DFT results

compound & symmetry & case & method & energy relative to the unstrained structure [meV per atom] & shearing stress (τ) [GPa] \\
\hline
TaN & P-62m & +3.6% shear strain between [1-100] and [11-20] & PET-OMAD-S (machine-learned potential) & 6.658 & 5.120 \\